Computed values

r2SCAN predicts that YScPt2 (Amm2) has an E_form of -1.28 eV/atom.